DFT results

- SrSnO3 crystallized in a perovskite lattice, (110) film at +2% biaxial strain, space group Pnma: r²SCAN+rVV10 (remark: not checked against measurements) mean strontium–ligand distance 2.686 Å, shortest Sr–ligand distance 2.527 Å, effective co-ordination number of strontium 8.3, largest deviation of Sr from its ideal lattice site 0.21 Å, mean tin–ligand distance 2.073 Å, shortest Sn–ligand distance 2.061 Å